First-principles data

When acid hydrolysis of the W–O bond in the WO3 cluster model WO2(OH)-OWO2OH by aqueous H3O⁺ (hydrolytic pathway, 1 M etchant, 3 added explicit waters) is calculated with PBE0-D3(BJ)/SMD//B3LYP-D4 (remark: this method missed its lab check; the change with temperature is unreliable; probably too high, as the hydronium must stay beside the bond; the metal has fewer neighbors than in many solids, so may react far more easily than its film; the metal may hold too few waters; ωB97M-V's barriers on metals are below measured ones; forms with a further bridge, which can be much lower, were left out), the log10 of the Eyring rate per bond in s⁻¹ (80 °C, 1 mol/L of etchant) is 3.2 and the log10 of the Eyring rate per bond in s⁻¹ (160 °C, 1 mol/L of etchant) is 2.9.
When the reaction [C5H7O2]* + Ru(EtCp)(dmpd) → dmpd* + [C5H7O2]Ru(EtCp) (Ru(EtCp)(dmpd) = (2,4-dimethylpentadienyl)(ethylcyclopentadienyl)ruthenium) at a full inhibitor layer of acetylacetone (enol) (bound by Hacac + NH2* → C5H7O2* + NH3; 3.4 per nm²), less one molecule per cell, on amorphous Si3N4 with 4.3 NH2 and 4.3 NH per nm² (1.16 nm² cell, gas at 10 Pa) is calculated with transition-state theory on rev-vdW-DF2//r2SCAN+rVV10 (remark: not checked against measurements; crowded by its periodic images; from a constrained structure, not a true saddle; its edge-sharing tetrahedra may be unusually reactive; one patch of a glass that a learned potential made; the final products' energy is unknown; the slab has a lower form; with estimated vibrations), the log10 of the net rate per site in s⁻¹, ignoring competing reactions (150 °C) is -76.3, the log10 of the net rate per site in s⁻¹, ignoring competing reactions (250 °C) is -61.9 and the log10 of the net rate per site in s⁻¹, ignoring competing reactions (350 °C) is -52.0.
When [Ge(C3H3O4)(OH)3(H2O)](aq) (trigonal bipyramidal, singlet, ligand bound by 1 carboxyl O, protonated at carboxyl O; ligand, in any protonation state: malonate) is calculated with ωB97M-V/SMD//B3LYP-D4 with 12 explicit outer waters, the total intrinsic atomic orbital charge on the outer waters is 0.07 e.
When titanium disilicide(101) (Fddd) (C54 structure, axes b < a < c, 17.8 Å slab, relaxed in the 1×1 cell, cut between atomic planes 1.03 Å apart, with Si outermost on both sides, for the outermost Si atom) is calculated with r2SCAN, the outward displacement from the bulk site is 0.30 Å, the lateral displacement from the bulk site is 1.16 Å, the Bader charge is -0.34 e and the shortest Si-Si distance is 2.329 Å.